LDA predicts that Al3As2Sb in No. 156 has a lowest ω_opt(Γ) (< 0 if imaginary) of 53.97 1/cm. PBEsol gives ScAgSe2 (scandium silver selenide) in No. 160 (+3% uniaxial strain along [0001]) a lowest ω_opt(Γ) (< 0 if imaginary) of 53.84 1/cm. r²SCAN+D3(BJ) gives SiSSe in No. 12 (at 1 GPa) a lowest ω_opt(Γ) (< 0 if imaginary) of 74.37 1/cm. PET-MAD-S 1.6 (machine-learned potential) predicts that Cu3AsSe4 in I-42m has a lowest ω_opt(Γ) (< 0 if imaginary) of 62.06 1/cm. r²SCAN gives MgSn3Se4 in Cmmm a lowest ω_opt(Γ) (< 0 if imaginary) of 15.06 1/cm. r²SCAN gives Zn4MgSe3Te2 in No. 8 (+2% biaxial strain in the (001) plane) a lowest ω_opt(Γ) (< 0 if imaginary) of 52.26 1/cm, an average high-frequency dielectric constant of 6.506 and a long-wavelength index of refraction (isotropic average) of 2.551. PBEsol gives Ta3MoSi2 (tantalum molybdenum silicide) in No. 65 a lowest ω_opt(Γ) (< 0 if imaginary) of 77.88 1/cm. LDA gives BeZn2S3 (beryllium zinc sulfide) in No. 44 a lowest ω_opt(Γ) (< 0 if imaginary) of 94.19 1/cm, an average high-frequency dielectric constant of 5.946 and a long-wavelength index of refraction (isotropic average) of 2.438. r²SCAN+D3(BJ) gives SrThBr6 (strontium thorium bromide) in No. 12 a lowest ω_opt(Γ) (< 0 if imaginary) of 23.86 1/cm. B3LYP predicts that NaLa2TlTe4 (sodium lanthanum thallium telluride) in No. 10 has a lowest ω_opt(Γ) (< 0 if imaginary) of 36.18 1/cm. PET-OMAD-S (machine-learned potential) gives AgCu4 in I4/m a lowest ω_opt(Γ) (< 0 if imaginary) of 132.1 1/cm. r²SCAN predicts that ordered Sr0.5Ca0.5N2 in No. 5 (+2% uniaxial strain along [010], other dimensions held) has a lowest ω_opt(Γ) (< 0 if imaginary) of 142.2 1/cm.